Simulation summary

According to r²SCAN, orthorhombic FeZn2Al4Ga2 (Amm2, no. 38) has an average distance from Ga to its 8 nearest neighbors of 2.731 angstrom.